First-principles data

Crystal  Space group  Case  Theory  Remark  Result
La,Ce-codoped polar orthorhombic (Pca2_1) Hf$_{0.5}$Zr$_{0.5}$O$_{2}$ with La on 6.25% and Ce on 3.12% of the cation sites and compensating vacancies on 1.56% of the O sites  -  fully relaxed, one Zr$_{15}$Hf$_{14}$La$_{2}$CeO$_{63}$ special quasirandom structure (SQS), single-domain, x_1 along the long axis and x_3 along P, with P referenced to fluorite  DFT-LDA  not checked against measurements  piezoelectric coefficient d$_{33}$ -3.4 pm/V; piezoelectric coefficient d$_{31}$ 0.4 pm/V; piezoelectric coefficient d$_{32}$ -2.7 pm/V; piezoelectric coefficient d$_{15}$ -0.9 pm/V; piezoelectric coefficient d$_{24}$ 9.2 pm/V; piezoelectric strain coefficient d33,f of a laterally clamped film, along c -4.25 pm/V
HfZrO$_{4}$  Pc  rhodium-for-hafnium substitution (Rh$_{Hf}$), ordered alloy, ground-state structure in each charge state  DD-r2SCAN  not checked against measurements  defect relaxation volume in charge state -1 at E$_{F}$ = E$_{VBM}$ 1.1 Å3; relaxation volume ΔV$_{rel}$ of the -1 charge state, Fermi energy at the conduction band edge -1.1 Å3; strain derivative of the defect formation energy, dE_f/dε, for biaxial tension in the (001) plane, q = -1, E$_{F}$ at the VBM 0 meV/%; slope of defect formation energy vs. tensile strain, uniaxial stress along [100], charge -1, Fermi level at the valence band edge 4 meV/%
amorphous In-Ga-O with In:Ga = 1:1  -  Ga atom (neighbours O at 1.83, 1.86 and 1.89 Å; H at 1.58 Å; nearest metal Ga at 2.90 Å; 1.58 Å from the defect) at an O vacancy holding two H (charge +2; as one H on metal and a hydroxyl; the missing O was bonded to 1 In and 2 Ga; nearest metals Ga at 1.6 Å, In at 2.1 Å, Ga at 2.7 Å, Ga at 3.0 Å and In at 3.2 Å)  r2SCAN ΔSCF  not checked against measurements; a learned potential made the glass; without the cell's charged background, about 0.2 eV higher per unit of positive charge  ΔE$_{B}$(Ga 2p) with respect to the pristine-film Ga average 0.17 eV
a-TiO$_{2}$ slab with 4.1 surface OH per nm²  -  reaction C5H13O3Si* + H2O → C5H14O3Si + OH* at a full inhibitor layer of trimethoxy(propyl)silane (bound by Si(nPr)(OMe)3 + H* → SiC5H13O2* + CH4O; 2.0 per nm²), A = 1.46 nm² per cell  rev-vdW-DF2//r2SCAN+rVV10  r2SCAN+rVV10 missed its lab check on layers' densities and losses; one patch of a glass that a learned potential made; the reference surface relaxed to a lower form  reaction barrier from the adsorbed state 1.22 eV; E$_{TS}$ − E(separated reactants) 0.47 eV; reaction energy from the separated reactants to the adsorbed products 0.23 eV; ΔE, separated reactants → separated products 1.24 eV; ΔE$_{des}$ (gaseous product) 1.01 eV
an isolated pair of neutral Tc and La atoms  -  lowest electronic state found, classical scattering by the repulsive part of the potential, by centre-of-mass energy  scalar-relativistic LDA  not checked against measurements  diffusion cross section at 100 eV 4.92 Å²; diffusion cross section at 300 eV 3.37 Å²; diffusion cross section at 1000 eV 1.95 Å²; diffusion cross section at 3000 eV 1.06 Å²
gas-phase dissociative ionization e⁻ + B(CH2tBu)Cl2 → BCl2 + CH2tBu⁺ (rearranged) + 2 e⁻  -  -  ωB97M-V//ωB97X-D3(BJ)  not checked against measurements  thermodynamic energy threshold E$_{thr}$ at 0 K 10.85 eV
bare (100) face of TiN  -  surface Ti atom (bonded to 5 N, and to N of the adsorbate; level with the adsorbate-free surface's top heavy atom; one of 2 alike) beside intact adsorbed Zr(NMe2)4, adsorbed at an areal density of 0.86/nm²  r2SCAN ΔSCF on r2SCAN+rVV10 geometries  its lab check passed, but had no case like this  XPS chemical shift of Ti 2p3/2 from the substrate component 0.18 eV; Ti 2p3/2 BE shift from the substrate line (initial-state part only) 0.27 eV; Ti 2p3/2 final-state shift vs. the substrate line -0.09 eV
gaseous tris(dimethylamino)silane (SiH(NMe2)3)  -  N atom (bonded to 2 C and Si; one of 3 alike), isolated molecule  r2SCAN on r2SCAN+rVV10 geometries  -  Bader charge on N in the ground state -1.55 e; N Bader charge (core-hole state, incl. hole charge) -1.32 e
bare Mo(110) surface  -  surface Mo atom (bonded to H and 10 Mo, and to C of the adsorbate; level with the adsorbate-free surface's top heavy atom) beside intact adsorbed C2H4, adsorbed at an areal density of 0.89/nm²  PBEsol ΔSCF on r2SCAN+rVV10 geometries  at best metastable, as a reacted form is lower  Mo 3d5/2 XPS peak position on a Fermi-referenced binding-energy scale calibrated with one measured line 227.71 eV; XPS chemical shift of Mo 3d5/2 from the substrate component -0.19 eV
freestanding 6-cation-layer (100) slab cleaved from bulk C2/m β-Ga$_{2}$O$_{3}$  -  indexed using lattice constants 12.2 × 3.0 × 5.8 Å, uncoated, variable-cell relaxation in plane, as-cut area basis  r2SCAN+rVV10  not checked against measurements  effective coordination number in cation layer 1 from the surface, averaged over both faces 4.5; effective coordination number in cation layer 2 from the surface, averaged over both faces 4.9; effective coordination number in cation layer 3 from the surface, averaged over both faces 4.9
Li$_{2}$IrGa  F$\bar{4}$3m  structure optimized with r2SCAN  DFT (PBEsol)  -  ρ₀λ product (constant mean free path approximation) 10.2 ×10⁻¹⁶ Ω m²
amorphous In-Ga-Zn oxide (In:Ga:Zn = 4:2:3)  -  Zn atom (bonded to 4 O; 3.23 Å from the defect) at an O vacancy holding one H (charge +1; as H on metal; the missing O was bonded to 2 In and 2 Ga; nearest metals Ga at 1.8 Å, Ga at 2.1 Å, In at 2.5 Å, In at 2.5 Å and Zn at 3.2 Å)  r2SCAN meta-GGA  such values missed their lab check; a learned potential made the glass; the sign means little, as η is near 1  ⁶⁷Zn NMR quadrupolar coupling parameter C_Q -31.9 MHz; electric field gradient asymmetry parameter 0.94
isolated system of one neutral rubidium atom and one neutral lead atom  -  lowest state found, E(AB) − E(A) − E(B)  scalar-relativistic CCSD(T)  not checked against measurements; lacks spin-orbit coupling, which matters here  interaction energy at a separation of 1.1 Å 184.5 eV; interaction energy at a separation of 1.2 Å 124.5 eV; interaction energy at a separation of 1.3 Å 85.67 eV; interaction energy at a separation of 1.4 Å 59.73 eV; interaction energy at a separation of 1.5 Å 42.03 eV; interaction energy at a separation of 1.6 Å 29.77 eV
Rh  Fm-3m  free-standing 0.67 nm thick (110) film, 5 atomic layers, with 9.8 F atoms/nm² adsorbed in an ordered layer on the top face  PBEsol on rescaled r2SCAN geometries  not checked against measurements  surface binding energy per adsorbed F atom with respect to ½ F$_{2}$ (negative if favourable, not ZPE-corrected) -2.60 eV
the reaction cyclo[CCH2CH2CHCH(O)CH2CH2CH]* + O* → cyclo[CCCH2CH2CH(O)CHCH2CH2]* + OH* on Ir(211)  -  -  harmonic transition-state theory on r2SCAN+rVV10//rev-vdW-DF2  the same calculation in rev-vdW-DF2 missed its lab check on barriers  log10 of the forward reaction rate per site in s⁻¹ at unit coverages and 200 °C -4.6; log10 of the forward reaction rate per site in s⁻¹ at unit coverages and 300 °C -1.5; log10 of the forward reaction rate per site in s⁻¹ at unit coverages and 400 °C 0.6; lg(k$_{rev}$/s⁻¹) at 300 °C, site-normalised, unit coverages -5.4
second transition state for Si–O bond cleavage in Si(OSiH$_{3}$)(OH)$_{2}$-OSiH$_{3}$ (SiO$_{2}$ cluster model) by HF in aqueous solution  -  2 further explicit waters, etchant at 1 mol/L, associative path; at this point: H transfer  ωB97M-V/SMD//B3LYP-D4  -  Wiberg bond order between the central Si and the leaving O 0.45; partial charge on the central Si from IAO population analysis 1.91 e; IAO charge on the leaving O -0.93 e
gaseous SeHBr  -  name: bromohydridoselenium  binary-encounter-Bethe (BEB) theory on Hartree-Fock orbitals with an ωB97M-V threshold  not checked against measurements  electron-impact TICS at 10 eV 0.145 Å²; electron-impact TICS at 12 eV 0.659 Å²; electron-impact TICS at 15 eV 2.01 Å²; electron-impact TICS at 20 eV 4.29 Å²; electron-impact TICS at 30 eV 6.85 Å²; electron-impact TICS at 50 eV 8.51 Å²
amorphous In-Ga-Zn oxide (In:Ga:Zn = 3:1:1)  -  In atom (neighbours O at 2.13, 2.14, 2.17, 2.19, 2.29 and 2.37 Å; nearest metal In at 3.32 Å; 3.05 Å from the defect) at interstitial H (charge +1; as a hydroxyl; nearest metals Zn at 2.5 Å, In at 2.7 Å, Zn at 2.7 Å, In at 2.8 Å and Zn at 2.8 Å)  HSE06 on r2SCAN geometries  such values missed their lab check, which had only other elements; a learned potential made the glass  nuclear quadrupole interaction constant C_Q(¹¹⁵In) 170 MHz; electric field gradient asymmetry parameter 0.78
single Ru atom adsorbed on Co(0001) at a biaxial strain of −1.5%  -  -  r2SCAN+rVV10  this method missed its lab check on metal adatoms  ΔE$_{ads}$ from the free atom (negative = exothermic) -4.892 eV
a-InGaZnO$_{4}$ obtained at a quenching rate of 270 K ps⁻¹  -  O atom (bonded to 1 In, 1 Ga and 1 Zn; 3.90 Å from the defect) at interstitial H (charge -1; as H on metal; nearest metals In at 1.9 Å, In at 1.9 Å, Zn at 2.9 Å, Ga at 3.1 Å and Zn at 3.7 Å)  r2SCAN meta-GGA  not checked against measurements; a learned potential made the glass; usually not the lowest form at this charge; without the cell's charged background, about 0.2 eV higher per unit of positive charge; with the core hole its sign may differ  initial-state contribution to the O 1s binding energy shift from the average over O atoms in the defect-free film -0.20 eV; initial-state ΔBE(O 1s) vs. the same atom without the defect -0.19 eV
dissociation of gaseous IrO$_{2}$F⁺ into IrOF and O⁺  -  -  ωB97M-V//ωB97X-D3(BJ)  not checked against measurements  ΔE$_{diss}$(0 K) 6.92 eV
β-Ga2O3 (C2/m) with W on 2.5% of the Ga sites (9.5×10²⁰ cm⁻³)  -  periodic array of neutral dopants, site beside 6 O, at the undoped r2SCAN lattice, no spin-orbit coupling  LAK on r2SCAN geometries  not checked against measurements; dopant states pin the Fermi level, so the carrier count is an estimate  computed ⟨E⟩ − E$_{v}$ of the majority-spin impurity band in the bandgap 2.95 eV; computed minimum energy E$_{min}$ of the impurity-derived majority-spin gap states (vs. VBM) 2.93 eV; computed upper edge of the majority-spin impurity band in the gap, measured from the valence band maximum 2.95 eV; fractional occupation of the majority-spin impurity band in the band gap 100 %; fraction of the majority-spin in-gap impurity band localized on W 80 %; weight of the majority-spin in-gap impurity band on the neighbors of W 9 %
CH3C(CH3)NCCH2 adsorbed on Si-terminated NiSi2(111)  -  -  rev-vdW-DF2  this method missed its lab check  E$_{f}$ [CH$_{4}$(g)/NH$_{3}$(g)/H$_{2}$(g) reference] 4.71 eV
reaction Ru(dmpd)* + O* → Ru* + CH3C(CH2)CHC(CH3)CH2O* on Ru(10-11)  -  dmpd: 2,4-dimethylpentadienyl  rev-vdW-DF2  this method puts whole depositions too far uphill  reaction energy for separately adsorbed reactants and products 1.10 eV